Simulation summary

Compound	Space group	System	Theory	Remark	Result
CsZr2As2	I4/mmm	(100) surface, 9.1 Å film	PET-OMAD-S (machine-learned potential)	-	γ_surf 0.96 J/m^2
RbCu4S3	P4/mmm	-	GGA-PBE	doubtful	electronic DOS in a window of about ±0.4 eV centered on the Fermi energy 0.409 states/eV per atom